{"formula": "the gas-phase reaction Al(iPr)3 → Al(iPr)2 + iPr", "xc": "PBE0-D3(BJ)", "Al-C distance to the leaving ligand in the reactant [Å]": 1.978, "total Wiberg-Mayer bond order to the leaving ligand": 0.79, "relaxed force constant of the bond that breaks [N/m]": 207, "Bader charge on the leaving ligand in the reactant [e]": -0.75, "electronic dissociation energy to unrelaxed fragments [kJ/mol]": 332}
{"formula": "gas-phase reaction AlH2(iBu) → AlH2 + iBu", "xc": "PBE0-D3(BJ)", "Al-C distance to the leaving ligand in the reactant [Å]": 1.962, "total Wiberg-Mayer bond order to the leaving ligand": 0.85, "relaxed force constant of the bond that breaks [N/m]": 218, "Bader charge on the leaving ligand in the reactant [e]": -0.74, "electronic dissociation energy to unrelaxed fragments [kJ/mol]": 363}
{"formula": "the gas-phase reaction AlMe(OH)2 → Al(OH)2 + Me", "xc": "PBE0-D3(BJ)", "Al-C distance to the leaving ligand in the reactant [Å]": 1.938, "total Wiberg-Mayer bond order to the leaving ligand": 0.82, "relaxed force constant of the bond that breaks [N/m]": 243, "Bader charge on the leaving ligand in the reactant [e]": -0.73, "electronic dissociation energy to unrelaxed fragments [kJ/mol]": 390}
{"formula": "gas-phase reaction AlEt → Al + Et", "xc": "PBE0-D3(BJ)", "Al-C distance to the leaving ligand in the reactant [Å]": 1.998, "total Wiberg-Mayer bond order to the leaving ligand": 0.84, "relaxed force constant of the bond that breaks [N/m]": 182, "Bader charge on the leaving ligand in the reactant [e]": -0.79, "electronic dissociation energy to unrelaxed fragments [kJ/mol]": 303}